Computed values

Task: estimate the r²SCAN+rVV10 result for C$_4$H$_9$B$_5$La$_2$O$_{15}$ (#9).
Answer: hole effective mass at 19 degrees from the direction perpendicular to the ab plane 10 m0, valence-band hole effective mass at an angle of 19° to a 17 m0 and b-axis hole effective mass 26 m0

Task: estimate the r²SCAN+rVV10 result for CsPbPdCl6 (C2).
Answer: valence-band hole effective mass at an angle of 18° to a 17 m0, b-axis hole effective mass 21 m0 and hole effective mass at 18 degrees from the direction perpendicular to the ab plane 44 m0

Q: What does r²SCAN+rVV10 give for Tl6Br3ClF2 (C2/m)?
A: The hole effective mass at 5 degrees from the direction perpendicular to the ab plane is 0.26 m0, the valence-band hole effective mass at an angle of 5° to a is 0.45 m0 and the b-axis hole effective mass is 0.67 m0.

Q: What does r²SCAN+rVV10 give for Cs2ZnCrS4 (Fddd)?
A: The b-axis hole effective mass is 9.9 m0, the hole effective mass along [100] is 26 m0 and the c-axis hole mass m$_h$,c is 38 m0.

Q: What does r²SCAN+rVV10 give for C$_{24}$H$_{20}$N$_2$O$_{10}$Pb$_2$ (#2)?
A: The hole effective mass at 7° from the b axis is 4.9 m0, the hole effective mass at 11 degrees from the direction perpendicular to the ab plane is 18 m0 and the m* of holes at 9° from the normal to (100) is 47 m0.

Q: What does r²SCAN give for beta-Na$_2$S$_2$?
A: The effective mass of holes in the a–b plane is 3.4 m0 and the c-axis hole mass m$_h$,c is 1.3 m0.

Q: What does r²SCAN give for EuCa$_3$N$_2$I$_2$ (#6)?
A: The b-axis hole effective mass is 20 m0.

Q: What does r²SCAN give for CuZn$_3$O$_9$P$_2$ (#12)?
A: The b-axis hole effective mass is 3.1 m0, the hole effective mass at 13 degrees from the direction perpendicular to the ab plane is 4.5 m0 and the valence-band hole effective mass at an angle of 13° to a is 12 m0.

Q: What does r²SCAN+rVV10 give for C$_{10}$H$_{12}$N$_2$O$_6$SZn (#15)?
A: The c-axis hole mass m$_h$,c is 2.8 m0, the m$_h$* normal to the bc plane is 24 m0 and the b-axis hole effective mass is 28 m0.

Task: estimate the r²SCAN+U result for Mn$_8$Ba$_8$O$_{21}$ (#6).
Answer: valence-band hole effective mass at an angle of 8° to a 2.1 m0 and hole effective mass at 8 degrees from the direction perpendicular to the ab plane 9.4 m0

Task: estimate the r²SCAN+rVV10 result for Cs2Ni3Te4 (Fmmm).
Answer: b-axis hole effective mass 0.58 m0, hole effective mass along [100] 0.59 m0 and c-axis hole mass m$_h$,c 22 m0

Q: What does r²SCAN give for RbGe$_3$NbO$_9$ (#188)?
A: The effective mass of holes in the a–b plane is 14 m0 and the c-axis hole mass m$_h$,c is 1.4 m0.

Q: What does r²SCAN+rVV10 give for ScBeRbTe$_3$ (#63)?
A: The hole effective mass along [100] is 0.15 m0, the c-axis hole mass m$_h$,c is 0.95 m0 and the b-axis hole effective mass is 2.8 m0.

Task: estimate the r²SCAN result for BiScNpO6 (P-31c).
Answer: effective mass of holes in the a–b plane 42 m0 and c-axis hole mass m$_h$,c 14 m0

Task: estimate the r²SCAN+U result for SnMn$_2$MgO$_6$ (#146).
Answer: effective mass of holes in the a–b plane 1.4 m0 and c-axis hole mass m$_h$,c 1.6 m0

Q: What does r²SCAN give for Eu$_2$H$_3$Br (#164)?
A: The effective mass of holes in the a–b plane is 0.14 m0 and the c-axis hole mass m$_h$,c is 3.4 m0.